the ordered Sc0.2In0.6Ga0.2N(100) surface (Imm2) (3.4 Å thick film) was studied in HISS (remark: doubtful: the cells may differ in a second way, such as a distortion that only some of them made, so their differences needn't come from the stated change), where its theoretical band gap equals 2.43 eV.
Within BEEF-vdW, Pd2Pt9Sb (P4/mmm) is found to have a density of states within about 0.4 eV of the Fermi level of 1.200 states/eV per atom.
Within r2SCAN, Si on the Al site (SiAl) (5-fold site) in Al3Ag2La2 (C2/m) (substituted fraction x = 1/12) is found to have a lattice constant a of 10.99 Å, a lattice constant b of 4.592 Å, a lattice constant c of 6.842 Å, a mean distance from the doped site to its 5 nearest neighbours of 2.714 Å and a change in volume per atom of -0.450 %.
Within PBEsol, the Ag3PSe4(100) surface (Pmn21) (3.9 Å thick film) is found to have a theoretical smallest direct gap of 1.266 eV.
The (11-20) surface of Zr2NiP2 (P63/mmc) (5.6 Å film) was studied in PBEsol, where its work function equals 4.11 eV.
Within HSE06, the Cu2NiMn(100) surface (I-4m2) (5.4 Å thick film) is found to have a theoretical band gap of 0.00 eV.
Within r2SCAN, the CrZr2N3(001) surface (Immm) (9.3 Å thick film) is found to have a mean distance to the nearest neighbour of 2.152 Å, a distance between the film's outermost nuclei of 7.783 Å and a shortest distance between two atoms of 2.043 Å.
A neutral Ge vacancy (site 1 of 2) in Y8Ge5S (I-4) (28-atom cell, from the pure elements) was studied in r2SCAN, where its formation energy equals 3.12 eV.
Within HSE06, Ba2SiSe3S (P21) is found to have a formation energy of -1.69 eV/atom.
Within PET-OMat-S (machine-learned potential), NiIr4W5 (P4/mmm) is found to have a formation energy of -0.20 eV/atom.
A neutral Li interstitial (Li_{i}) in La2GeS5 (Pbam) (32-atom simulation cell, with respect to the elemental phases) was studied in r2SCAN (remark: doubtful: a reported test of magnetic order or of stability may not show what is said of it), where its formation energy equals -1.80 eV.
Within PBEsol+SOC, the Co2Fe(001) surface (C2/m) (4.0 Å thick film) is found to have a magnetic moment of 2.10 μB/atom.
Co on the Mg site (CoMg) in B4 MgSe (substituted fraction x = 1/24) was studied in PBEsol, where its net spin moment of the cell equals 3 μB and its largest spin moment on one atom equals 2.252 μB.
Within PBEsol+D3(BJ), the MgNaSb(101) surface (P4/nmm) (11.8 Å thick film) (remark: doubtful: it includes the strain energy of another functional's geometry) is found to have a surface energy of 0.91 J/m2.
Within PET-OMat-S (machine-learned potential), K2OsBr6 (C2/m) is found to have a formation energy of -1.03 eV/atom.
Within optB86b-vdW, neutral Mo on the Se site (Mo_{Se}) (next to 2 Mo and 1 Pt) in a sheet of MoVPtSe6 (cell size N_atoms = 27) (remark: doubtful) is found to have a work function of 5.36 eV.
Within BEEF-vdW, Ag on the Ti site (AgTi) in antiferrodistortive TiSrO3 (substituted fraction x = 1/8) (remark: doubtful) is found to have a net spin moment of the cell of 0.111 μB and a largest spin moment on one atom of 0.030 μB.
Within rVV10, the Pt2YMg(110) surface (P4/mmm) (9.8 Å thick film) is found to have a work function of 3.92 eV.
A film with its surfaces parallel to the (101) planes of MoSi2 (approx. thickness 12 Å, As instead of the outermost Si) was studied in HSE06, where its density of states within about 0.2 eV of the Fermi level equals 0.125 states/eV per atom.
Within PBEsol, In2Mg2Co (P4/mmm) (remark: doubtful: the cell and its end members may not have kept one structure) is found to have an energy of mixing from CoIn4 and CoMg4 in the Pm-3m structure of -76.15 meV/atom.
Sn on the Si site (SnSi) in Ti5Si3 (P63/mcm) (substituted fraction x = 1/12) was studied in HSE06, where its substitution energy equals 1.60 eV.
O on the Ge site (OGe) (next to 3 Ge and 1 Sn) in Sn5Ge3Si4 (P3m1) (substituted fraction x = 1/9) was studied in GAM, where its substitution energy equals -0.09 eV.
A neutral Sb vacancy in NaLi2Sb (Fm-3m) (32-atom cell) was studied in B1WC (remark: doubtful), where its theoretical widest gap near the Fermi level equals 0.289 eV and its net spin moment of the cell equals 1 μB.
Within HSE06, the TlYSSe(11-20) surface (P63mc) (8.0 Å thick film) is found to have an electron affinity of 2.22 eV.